Simulation summary

We ran DFT-r2SCAN on the 11 O atoms (those within 4 Å of the defect) at interstitial H (charge -1; as H on metal; nearest metals In at 1.9 Å, In at 2.0 Å, In at 2.2 Å, In at 3.0 Å and Zn at 3.3 Å) in amorphous In-Zn oxide (In:Zn = 2:1) (remark: not checked against measurements; a learned potential made the glass; usually not the lowest form at this charge; includes a lasting rearrangement of the glass; without the cell's charged background, about 0.2 eV higher per unit of positive charge) and found that its mean initial-state O 1s binding-energy shift (relative to the same atoms without the defect) is 0.00 eV. We ran optB88-vdW on rev-vdW-DF2 geometries on an ordered monolayer of the phosphonic acid C6H7O3P (R-PO(OH)2 → RPO3H* + ½ H2, R = phenyl) on clean Nb(110) (remark: not checked against measurements; a small difference, which magnifies errors; at one density or more, a packing that reacted further is lower, so the layer may not last) and found that its reaction energy per added molecule (on going from 4.34 to 5.21 per nm², negative if favourable) is -0.3 eV. We ran DFT-r2SCAN on a Si-for-Al substitution in sapphire (Al₂O₃) (M_tot = 1 μ_B at q = -2, M_tot = 0 μ_B at q = -3) (remark: one vibration describes it poorly; one charge would lose its carrier to a band; such barriers missed their lab check, and real ones can be far lower) and found that its classical capture barrier from the configuration-coordinate curves (electron capture at charge -2) is 0.79 eV. When the etch step (*Si)SiF3 + Br2(g) → *SiBr + SiBrF3(g) (Br2 breaking the last Si-Si back bond; once the site has reacted with 2 F2) on F-Si(100) surface (2×1, 1 F on each dimer atom) (A_cell = 1.18 nm²) is calculated with r²SCAN+rVV10 (remark: may include the relief of strain in an etched pit), the zero-point correction to the reaction energy (from the separated reactants to the separated products) is 0.01 eV. When a Mg-for-Al substitution in ordered Ga₀.₇₅Al₀.₂₅P [P4̄3m] (chemically ordered alloy) is calculated with DFT-HSE06 (remark: not checked against measurements), the highest stable charge is 0.00 e and the lowest stable charge is -1 e. We ran DFT-r2SCAN on Ru [Fm3̄m] (fully relaxed (111)[11̄0] shear deformation) and found that its lowest phonon frequency (over a small supercell's wavevectors without the translations, negative if imaginary, at 7% shear strain) is 2.22 THz. When the aqueous cleavage of the Si-O bond of SiF3-OAl(OH)3⁻ (a cluster model of a silicate of Al) by OH⁻ (3 further explicit waters, etchant at 1 mol/L, an alternative to the lowest path found, associative path) is calculated with r²SCAN-D4/SMD//B3LYP-D4 (remark: this method missed its lab check; continuum solvation is poor at so high a charge; the metal has fewer neighbors than in many solids, so may react far more easily than its film; the metal may hold too few waters; forms with a further bridge, which can be much lower, were left out), the Gibbs energy barrier at 25 °C (largest rise from the reactants or any minimum reached first) is 66.6 kJ/mol. We ran DFT-r2SCAN on Ar bound to the Al vacancy in Ni₂Al₃ [P3̄m1] (energetically most favorable Al site) (remark: not checked against measurements; includes the vacancy's move to another kind of site) and found that its log10 of the vacancies per host atom needed to trap half of the Ar (100 °C) is -48.2, its log10 of the vacancies per host atom needed to trap half of the Ar (400 °C) is -27.2 and its log10 of the vacancies per host atom needed to trap half of the Ar (800 °C) is -17.5. When interstitial N in monoclinic ZrO₂ [P2₁/c] (M_tot = 1 μ_B at q = +2, M_tot = 0 μ_B at q = +1) is calculated with HISS (remark: other motions may carry the capture; such barriers missed their lab check, and real ones can be far lower), the Marcus capture barrier (electron capture at charge +2) is 0.22 eV. We ran RPBE//r²SCAN+rVV10 on the reaction Zn* + 2 F* + 2 H(Me2amd)(g) → Zn(Me2amd)2(g) + 2 HF(g) (Me2amd = N,N'-dimethylacetamidinate) at the added Zn atom (originally bonded to 5 F) on ZnF₂(110) carrying one additional ZnF₂ formula unit (1.65 nm² slab cell) (remark: r2SCAN+rVV10 missed its lab check on which materials etch) and found that its overall reaction energy per atom removed is 1.05 eV. We ran DFT-r2SCAN on Fe on Ti's site in rutile TiO2 [P42/mnm] (net spin 4 μB at charge 0 and 5 μB at charge -1) (remark: the carrier changes its orbital on the way; depends on the cell's size; such barriers missed their lab check, and real ones can be far lower) and found that its Marcus capture barrier (electron capture at charge 0) is 0.09 eV. We ran r²SCAN+rVV10 on a CuInP2S6-type monolayer of CuGaP2Se6 (in a form with no polar shift, on the polar form's lattice) (remark: not checked against measurements) and found that its energy relative to the polar form is 89.49 meV per 10-atom cell. When a free-standing Hf₀.₅Zr₀.₅O₂ slab (parent phase: polar orthorhombic Pca21, orientation: (010), cation layers: 6) (spontaneous polarization along c, alternate-plane Hf/Zr ordering, 2×1 surface cell, unterminated, 2 Y_Hf and 1 V_O in a 53 Å² cell, dopants in the central cation layers) is calculated with one-shot HSE06 on r²SCAN+rVV10 orbitals and geometries (remark: not checked against measurements; the k-mesh can miss a band edge), the ionisation energy (face with the higher vacuum level) is 8.85 eV, the ionisation energy (face with the lower vacuum level) is 8.71 eV, the electron affinity (face with the higher vacuum level) is 4.02 eV, the electron affinity (face with the lower vacuum level) is 3.88 eV and the calculated band gap (counting any surface states) is 4.8 eV. When an unsupported w-ZnO(112̄0) film (P6_3mc, 10 cation layers) (1 O per face in a 29 Å² surface unit cell, each replaced with 2 Cl) is calculated with r²SCAN+rVV10 (remark: not checked against measurements), the polar displacement in the film's middle as a share of the bulk's (along the bulk's direction) is 101 %, the polar displacement of the cations relative to the anions in the film's middle (in-plane magnitude) is 0.632 Å and the polar displacement of the cations relative to the anions in the film's middle (out-of-plane magnitude) is 0.000 Å. When gaseous Pd(OH)(hfac)⁺ (doublet, cation of: (hexafluoroacetylacetonato)(hydroxo)palladium) is calculated with ωB97X-D3(BJ), the zero-point energy is 2.225 eV. We ran r²SCAN+rVV10 on the reaction Te-O + H2O → Te-OH + H-O of one molecule with one Te-O bond in amorphous phase of TeO₂ (final state, r(Te–O) = 1.88 Å before reaction, one bond chosen for a low product energy, attacked TeO_3, leaving OTe_2, angle to the bond 129°) (remark: a learned potential made the glass; the molecule splits at another bond first; the attacked bond doesn't fully break) and found that its Bader charge of the attacked Te is 2.41 e, its Bader charge of the leaving O is -1.22 e, its Bader charge of the molecule's O is -1.26 e and its Bader charge of the transferred H is 0.65 e.